According to HISS, PdPtFe2 in P4/mmm, No. 123 (+0.8% (001) biaxial strain) (remark: doubtful: it relaxed to a cell whose proportions differ from the given one's by over 8%) has an electronic DOS in a window of about ±0.2 eV centered on the Fermi energy of 0.270 states/eV per atom, a degree of spin polarisation around E_F of -43.70 %, a maximum local spin moment of 3.594 μB, a strain energy E_s of 0.786 meV per atom and a half-trace of the in-plane stress tensor (compression negative) of 1.336 GPa.
At the BEEF-vdW level, Ga2Rb2SiGe in P-6m2, No. 187 (+1% (0001) biaxial strain) shows an average volume per atom of 32.0 Å³ per atom.
According to TM, Rh2Ga2Ge in P-3m1 (remark: doubtful: the cell isn't fully relaxed) has an average volume per atom of 15.4 Å³ per atom.
At the DFT (PBEsol) level, WRb3O3F3 in R3, No. 146 (remark: without LO-TO splitting) shows a highest phonon wavenumber at q = 0 (without LO–TO splitting) of 899 cm^-1.